DFT results

r2SCAN+rVV10 gives a (110)-oriented surface of CuZn2GaTe4 [#121] (Zn2Te2 termination above CuGaTe2, from the bulk band edges) an electron affinity of 3.8 eV. DD-RSH-CAM gives a vacancy on the selenium sublattice (V_Se) in MgHgCd2Se4 [#121] (remark: further charges may be stable) a (2+/0) defect level above the top of the valence band of 1.44 eV and a (2+/0) defect level below the bottom of the conduction band of 0.67 eV. r2SCAN with HSE06 band edges predicts that a native sulfur interstitial (S_i) in germanium(IV) sulfide [#122] (in the growth regime where the defect forms most readily) (remark: further charges may be stable) has a defect formation energy at mid-gap of 0.97 eV. r2SCAN+rVV10 with HSE06 band edges gives a vacancy on the mercury sublattice (V_Hg) in Mg2HgCdSe4 [#121] (in the growth regime where the defect forms most readily) a defect formation energy at mid-gap of 1.93 eV. r2SCAN gives a self-trapped electron in HfW2O8 [P213] a trapping energy E_trap of 0.66 eV, a level position below the CBM of 1.77 eV, a lattice distortion energy of 1.11 eV and an activation energy for hopping of 0.32 eV. HSE06 gives interstitial hydrogen (H_i) in Sr2ZnSbP [#11] a (+/-) defect level above the top of the valence band of 0.29 eV and a (+/-) defect level below the bottom of the conduction band of 0.71 eV. r2SCAN gives Ba6Fe25S27 [P-4m2] a formation energy relative to the convex hull of 34 meV/atom, an E_coh per atom of 4.50 eV atom⁻¹ and a ρ of 4.58 g/cc. r2SCAN predicts that a dilute solid solution of tungsten in hexagonal tantalum diboride (remark: it replaces Ta; with a chemical potential of -1.32 eV for the replaced atom) has a solution enthalpy referenced to the pure solute element of 0.60 eV. r2SCAN predicts that a dilute solid solution of gallium in γ-pentaniobium trisilicide (remark: it replaces Si) has a ΔH_sol at saturation of 0.59 eV and a solute misfit volume of 2.6 Å³ per solute atom. r2SCAN+rVV10 with HSE06 band edges gives silicon replacing aluminum (Si_Al) in InAlTe3 [#9] a 300 K emission peak width (FWHM) for capture of a VBM hole by the 0 charge state of 0.35 eV. r2SCAN+rVV10 with HSE06 band edges gives a native arsenic interstitial (As_i) in Ga2SbAs [#122] (in the growth regime where the defect forms most readily) (remark: further charges may be stable) a formation energy (charge +1, Fermi level at VBM) of 2.81 eV, a formation energy (charge 0, Fermi level at VBM) of 3.40 eV and a formation energy (charge -1, Fermi level at VBM) of 3.84 eV. r2SCAN gives a (10-12)-oriented surface of LaCuSi [#194] (CuSi termination above 2 La) a direction-averaged surface stress (tensile positive) of 0.7 N/m. r2SCAN+rVV10 predicts that AlPSe [#12] has a cell volume per atom of 24 Å^3/atom. r2SCAN with HSE06 band edges predicts that a bismuth-on-strontium antisite defect (Bi_Sr) in strontium bismuth niobate [#36] (remark: further charges may be stable) has a number of unpaired spins in charge state +1 of 0.00 and a number of unpaired spins in charge state 0 of 1. r2SCAN predicts that a neutral vacancy on the silicon sublattice (V_Si) in kyanite (Al2SiO5) (Wyckoff position 2i (0.21, 0.7, 0.07), Si-rich limit) has a ΔM_tot of 0.0 μ_B. r2SCAN+rVV10 gives a (10-2)-oriented surface of C9H4MnN2O4 [#14] (OH termination above H) a theoretical E_gap at the surface of 2.37 eV. r2SCAN with HSE06 band edges predicts that aluminum replacing magnesium (Al_Mg) in schafarzikite-type MgSb2O4 (in the growth regime where the defect forms most readily) has a defect formation energy at mid-gap of -0.09 eV. r2SCAN predicts that a (0001)-oriented surface of Hf8C4N [#166] (4 Hf termination above 4 C) has a vacuum work function of 4.7 eV. r2SCAN predicts that a (021)-oriented surface of Co6Al5Si [#65] (a half-occupied layer of Co termination above Al and Co) has a vacuum work function of 4.3 eV. HSE06 predicts that a vacancy on the sulfur sublattice (V_S) in RhSF [#156] (remark: further charges may be stable) has a (0/-) defect level above the top of the valence band of 0.66 eV, a (0/-) defect level below the bottom of the conduction band of 1.39 eV, a (-/2-) defect level above the top of the valence band of 1.88 eV and a (-/2-) defect level below the bottom of the conduction band of 0.17 eV. r2SCAN predicts that a (201)-oriented surface of Ta2FeB2 [#127] (B termination above Ta) has a surface energy γ of 3.2 J/m2. r2SCAN+rVV10 gives a (210)-oriented surface of Cd4TeSe3 [#215] (Se (out of TeSe) termination above Cd, a half-occupied layer of Se and Cd, from the bulk band edges) an ionization potential of 6.4 eV. r2SCAN gives a self-trapped electron in Ag2MgSnS4 [P-42m] (remark: no self-trapped carrier was found) a trapping energy E_trap of 0.00 eV. r2SCAN predicts that a (001)-oriented surface of YAgSb2 [#129] (Y termination above Sb) has a vacuum work function of 2.8 eV.